First-principles data

Task: estimate the rev-vdW-DF2 result for the reaction MoH2Cp2* → MoH2(Cp)* + (Cp)* on Si-terminated tetragonal MoSi2(112) precovered with 7.3 H per nm² (in-plane cell area 1.65 nm²) (remark: this method missed its lab check on clean surfaces' barriers; the surface itself rearranges; the layer rearranges into a higher form than its reference, and a lower one may exist; DFT didn't follow the whole path).
Answer: forward activation barrier from the adsorbed reactant 2.26 eV and E_a,app (from the gas-phase reactant) 0.85 eV